Simulation summary

| Crystal | Space group | Case | Method | Remark | Result | experiment |
|---|---|---|---|---|---|---|
| BLaLu3 | Pm-3m, No. 221 | - | MACE-MPA-0 (machine-learned potential) | - | bulk modulus K 41 GPa | - |
| MoSe8W3 | P-6m2, No. 187 | +0.5% biaxial strain in the (0001) plane | PBE+D3(BJ) | - | volume per atom 20.0 Å3/atom | - |
| alpha-Li3N | - | -0.5% biaxial strain in the (0001) plane | GW (G0W0 from PBEsol) | - | theoretical lowest direct band-gap energy E_dir 2.104 eV | - |
| LaTaO4 | Cmc21 | -1.5% biaxial strain in the (001) plane | PBE | doubtful | harmonic average of the effective mass of holes over crystal directions 2.442 m0 | - |
| AlAsGaN | Pmc2_1, No. 26 | - | PBEsol | - | density ρ 4.813 g/cm^3; average nearest-neighbour interatomic distance 2.068 Å | - |
| InSb | - | +0.5% uniaxial strain along [001] | PBE | - | density ρ 5.370 g/cm^3; average nearest-neighbour interatomic distance 2.875 Å; minimum distance from In to its nearest neighbors 2.875 Å; longest center-to-vertex distance in the In coordination polyhedron 2.875 Å; average lateral strain -0.176 % | unstrained InSb (F-43m): density = 5.775 g/cm³ (298 K) |
| Cd3HgS2Se2 | Pmm2, No. 25 | -1.5% biaxial strain in the (100) plane | PBEsol | - | longest center-to-vertex distance in the Hg coordination polyhedron 2.636 Å; perpendicular strain ε⊥ along the (100) normal 1.579 % | - |
| W3MoCrN5 | P3m1 | - | PBEsol | - | cell parameter a 2.823 Å; c lattice constant 14.02 Å; density ρ 13.21 g/cm^3; average nearest-neighbour interatomic distance 2.133 Å; minimum distance from W to its nearest neighbors 2.130 Å; longest center-to-vertex distance in the W coordination polyhedron 2.199 Å | - |